{"formula": "0.5 ML O(3-fold hollow)/Mo(110)-(2×1)", "case": "surface Mo atom (bonded to 2 O and 10 Mo, and to I of the adsorbate; 1.0 Å below the adsorbate-free surface's top heavy atom; one of 2 alike) beside reacted SiH2I2 (split into SiH2 (on O) and 2 × I (on Mo)), coverage 0.89 per nm²", "xc": "PBEsol ΔSCF on r2SCAN+rVV10 geometries", "remark": "its lab check passed, but had no case like this; other products may be lower", "binding energy of the Mo 3d5/2 photoemission line (zero at the Fermi level, calibrated using one measured line) [eV]": 228.20, "Mo 3d5/2 binding energy shift relative to the substrate peak [eV]": 0.31}